DFT results

triclinic MgPdC (P1) by DFT (r2SCAN) → magnetic moment 0.00 Bohr magnetons per atom
KTiTe2 (Cm) by r2SCAN+rVV10 (remark: the magnetic order is undecided) → magnetic moment 0.25 Bohr magnetons per atom
Co3RhBi4 (P-3m1) by r2SCAN+rVV10 → magnetic moment 0.58 Bohr magnetons per atom
Y5N4 (I4/m) by DFT (r2SCAN) → magnetic moment 0.00 Bohr magnetons per atom